{"formula": "defective α-AlF3(01-12) surface with one AlF3 added as an ad-unit", "case": "reaction Al(SCH3)2* + F* → AlF(SCH3)2(g) at the added Al atom (originally bonded to 5 F), simulation cell with a 1.92 nm² cross-section parallel to the surface", "xc": "RPBE//r²SCAN+rVV10", "remark": "not checked against measurements", "desorption energy (E_des) of the etch product [eV]": 1.64}